Simulation summary

With r²SCAN on HSE06 geometries, we obtain for the point defect Si_P in InP (charge 0, spin 1/2, about Cs symmetry, nucleus: P with 4 In at 2.56 to 2.57 Å, 4.2 Å from the atom with the most spin, mean of 2 alike) (remark: sensitive to the k-mesh; the isotropic part lacks core polarization) a ³¹P Fermi contact hyperfine constant of 26.3 MHz and a ³¹P dipolar HFC A_dip (A∥ = A_iso + 2A_dip) of 19.4 MHz.
Calculations on a nearest-neighbor P_Si–P_Si pair in HfSiO4 (space group I41/amd, tetragonal) (charge -1, spin 1/2, about C1 symmetry, nucleus: P with 4 O at 1.68 to 1.74 Å and 1 P at 2.23 Å, part of the defect and with the most spin) with PBEsol on HSE06 geometries (remark: this charge is never the stable one; the isotropic part lacks core polarization; in a test radical the isotropic part was over 25% off the all-electron value) yield a ³¹P Fermi contact hyperfine constant of 2572 MHz and a ³¹P dipolar HFC A_dip (A∥ = A_iso + 2A_dip) of 106 MHz.
With DD-PBE0 on HSE06 geometries, we obtain for the complex formed by a vanadium dopant on a Si site and a P dopant on a Si site in 4H-SiC (4H polytype, charge 0, spin 1, on the quasi-cubic site of Si and the quasi-cubic site of Si, about C1 symmetry, nucleus: P with 4 C at 1.76 to 1.83 Å, part of the defect, 3.11 Å from the atom with the most spin) (remark: the isotropic part lacks core polarization) a ³¹P Fermi contact hyperfine constant of 55.3 MHz and a ³¹P dipolar HFC A_dip (A∥ = A_iso + 2A_dip) of 2.45 MHz.
Calculations on a nearest-neighbor V_P–Si_Ga pair in GaP (charge +1, spin 1/2, about Cs symmetry, nucleus: P with 1 Si at 2.29 Å and 3 Ga at 2.39 Å, 2.29 Å from the atom with the most spin) with r²SCAN on HSE06 geometries (remark: this charge is never the stable one; the isotropic part lacks core polarization) yield a ³¹P Fermi contact hyperfine constant of 58.1 MHz and a ³¹P dipolar HFC A_dip (A∥ = A_iso + 2A_dip) of 12.4 MHz.
With HSE06, we obtain for a nearest-neighbor Ti_Si–P_Si pair in β-Si3N4 (charge 0, spin 1/2, about C1 symmetry, nucleus: P with 4 N at 1.58 to 1.67 Å, part of the defect, 3.01 Å from the atom with the most spin) (remark: the isotropic part lacks core polarization) a ³¹P Fermi contact hyperfine constant of 110 MHz and a ³¹P dipolar HFC A_dip (A∥ = A_iso + 2A_dip) of 5.17 MHz.